Computed values

compound & space group & system & theory & remark & result \\
\hline
α-Al$_2$O$_3$ & R$\bar{3}$c & Zn$_\text{Al}$–V$_\text{Al}$ pair, charge -2, spin 1, about C1 symmetry, nucleus: O with 3 Al at 1.87 to 1.93 Å, with the most spin & r²SCAN on HSE06 geometries & in a test radical the isotropic part was over 25% off the all-electron value & isotropic hyperfine parameter a for ¹⁷O -45.4 MHz; ¹⁷O anisotropic HFCC A$_{aniso}$ (A∥ = A$_{iso}$ + 2A_aniso) -54.5 MHz \\
m-HfO$_2$ & - & Si$_\text{Hf}$–Cu$_\text{i}$ pair, charge 0, spin 1/2, about C1 symmetry, nucleus: O with 1 Si at 1.64 Å and 2 Hf at 2.10 to 2.17 Å, 3.36 Å from the atom with the most spin & DD-PBE0 on HSE06 geometries & - & isotropic hyperfine parameter a for ¹⁷O -32.6 MHz; ¹⁷O anisotropic HFCC A$_{aniso}$ (A∥ = A$_{iso}$ + 2A_aniso) -6.30 MHz; e²qQ/h for ¹⁷O -2.77 MHz; local spin population from Voronoi analysis 0.037 electrons \\
baddeleyite (ZrO$_2$) & - & F$_\text{O}$–Ga$_\text{Zr}$ pair, charge -1, spin 1/2, on the O site with 3 Zr at a mean 2.09 Å, about C1 symmetry, nucleus: O with 3 Zr at 2.10 to 2.20 Å and 1 Ga at 2.27 Å, 2.27 Å from the atom with the most spin & r²SCAN on HSE06 geometries & this charge is never the stable one; in a test radical the isotropic part was over 25% off the all-electron value & isotropic hyperfine parameter a for ¹⁷O -82.8 MHz; ¹⁷O anisotropic HFCC A$_{aniso}$ (A∥ = A$_{iso}$ + 2A_aniso) -6.08 MHz \\